First-principles data

crystal	system	functional	remark	result
a-Al₂O₃ slab with 7.2 surface OH per nm²	MoO2Cl2 adsorbed on a full inhibitor layer of CF3COOH (bound by CF3COOH + OH* → C2O2F3* + H2O; 3.6 per nm²), 1.11 nm² surface unit cell, gas-phase pressure of 10 Pa	transition-state theory on ωB97M-V//r2SCAN+rVV10	not checked against measurements; one patch of a glass that a learned potential made; the slab has a lower form; with estimated vibrations	log10(θ) at adsorption-desorption equilibrium for the intact molecule, 400 °C, reactions ignored -7.9
germanium impurity at the CSL Σ7 (213̄0)[0001] symmetric tilt boundary in close-packed hexagonal ruthenium	0.61 nm² per solute atom	r2SCAN meta-GGA	this method missed its lab check	impurity segregation energy from substitutional solution in bulk ruthenium, energetically most favourable site (negative if bound) -1.22 eV
polar Pca2₁ phase of Hf₀.₅Zr₀.₅O₂ with 6.25 cat.% Y and compensating vacancies on 1.56% of O sites	fully relaxed (zero stress), one Hf₁₅Zr₁₅Y₂O₆₃ SQS realization, single ferroelectric domain, Voigt axes 1 ∥ long lattice vector and 3 ∥ P counted from fluorite	r2SCAN+rVV10	not checked against measurements	piezoelectric strain coefficient d33 -2.4 pm/V; piezoelectric strain coefficient d31 -1.6 pm/V; piezoelectric strain coefficient d32 -2.7 pm/V; piezoelectric strain coefficient d15 -2.2 pm/V; piezoelectric strain coefficient d24 7.5 pm/V; substrate-clamped piezoelectric response d33,f along c -3.80 pm/V
the reaction HCOOH* → HCOO* + H* on Cu(111)	-	RPBE//rev-vdW-DF2	not checked against measurements	ΔE of reaction with adsorbates at infinite separation -0.16 eV
polar Pca2₁ phase of ZrO₂ with 6.25 cat.% Sc and compensating vacancies on 1.56% of O sites	in-plane lattice fixed to the polar phase's (111) plane at +2% biaxial strain, most stable orientation of this phase, one Zr₃₀Sc₂O₆₃ special quasirandom structure	r2SCAN+rVV10	not checked against measurements	shortest axis of the pseudocubic unit cell 5.096 angstrom; middle pseudocubic lattice parameter 5.130 angstrom; longest cell edge in the pseudocubic setting 5.303 angstrom
non-defect O atom near the interface of a-InGaZn₄O₇ with an a-HfO₂ overlayer	1.8 Å into the amorphous InGaZn4O7 from interface 1, total charge +1, reaction: O-H → H on another O, sought towards the channel's middle	r2SCAN meta-GGA	one path at one site in one model; only H's modes are counted; not checked against measurements	forward-barrier shift from zero-point motion with hydrogen -0.144 eV; zero-point energy correction to the forward activation energy, with deuterium -0.102 eV; ΔZPE of the reverse barrier with hydrogen -0.129 eV; zero-point energy correction to the reverse barrier for deuterium -0.092 eV; reaction-energy shift from zero-point motion for ¹H -0.015 eV; ZPE correction to the reaction energy (D) -0.011 eV
two-atom system of uncharged Ar and Y in free space	lowest potential curve found, separated-atom asymptote set to zero	scalar-relativistic r2SCAN	not checked against measurements	interaction potential at an internuclear distance of 0.25 Å 7691.8 eV; interaction potential at an internuclear distance of 0.3 Å 5043.6 eV; interaction potential at an internuclear distance of 0.35 Å 3511.7 eV; interaction potential at an internuclear distance of 0.4 Å 2511.2 eV; interaction potential at an internuclear distance of 0.45 Å 1785.2 eV; interaction potential at an internuclear distance of 0.5 Å 1302.5 eV
chlorine-terminated m-HfO₂(1̄11) with a Cl surface density of 9.2 nm⁻²	reaction Hf* + 4 Cl* + 3 CH3OH(g) → Hf vacancy + HfCl(OCH3)3(g) + 3 HCl(g) at a top Hf atom (originally bonded to 4 O and 3 Cl), 1.31 nm² surface cell	r2SCAN+rVV10	this method missed its lab check on which materials etch; includes the strain of a crowded layer; may include a rearrangement of the surface	energy change of the overall reaction per etched atom 2.13 eV
N on O's site in amorphous In2O3	at an O site originally bonded to In at 2.12 Å, In at 2.15 Å, In at 2.17 Å, In at 2.47 Å	r2SCAN meta-GGA	a learned potential made the glass; not checked against measurements, and a related check on crystals missed; a single hole may be bound too weakly; one site in one model; includes a lasting rearrangement of the glass	effective two-electron correlation energy (U_eff) -0.35 eV
reaction NH₃* + O* → NH₂* + OH* on the Rh(111) surface	-	harmonic transition-state theory on optB88-vdW//rev-vdW-DF2	the same calculation in rev-vdW-DF2 missed its lab check on barriers	300 °C reverse rate constant per site at unit coverages, log10(k/s⁻¹) 8.1
*CH₂NCH → *CH₂NC + *H on the Ni/Si-terminated NiSi(111) facet	-	r2SCAN+rVV10//rev-vdW-DF2	the same calculation in rev-vdW-DF2 missed its lab check	Ea from the adsorbed reactant 1.05 eV
a parallel bilayer of PtSe2 on SnS2 in AbC AbC stacking	sites lettered from the bottom, anions in capitals, strained to a common lattice	HSE06-D3(BJ) on r2SCAN+rVV10 geometries	not checked against measurements	electrostatic potential of the top vacuum region relative to the bottom one -76.9 mV
mono-F-terminated Si(111), one F per top-layer Si	etch step (*Si)3Si• + NF3(g) → (*Si)3SiF + NF2(g) (the dangling bond taking F from NF3), 1.15 nm² surface cell	rev-vdW-DF2//r2SCAN+rVV10	not checked against measurements	adsorption energy of the reactant in the initial state, negative when bound -0.16 eV; reaction energy from the separated reactants to the separated products -2.95 eV; reaction energy from the separated reactants to the adsorbed products, before desorption -3.04 eV; desorption energy (E_des) of the gas-phase product 0.09 eV
CH₂CH(ads) → CH₂C(ads) + H(ads) on Al-terminated θ-phase CuAl₂(001)	-	rev-vdW-DF2	not checked against measurements	ΔE of reaction with adsorbates at infinite separation 0.88 eV
gaseous W(CO)5(NCMe)⁺	cation of: (acetonitrile)pentacarbonyltungsten	ωB97M-V//ωB97X-D3(BJ)	-	ground-state 2S + 1 value 2
gas-phase dissociative electron attachment e⁻ + PhNMe2 → C7H8N⁻ (SMILES C[N]c1ccccc1) + CH3	parent molecule: N,N-dimethylaniline	B2GP-PLYP-D3(BJ)//ωB97X-D3(BJ)	not checked against measurements	thermochemical threshold Eth(0 K) 1.36 eV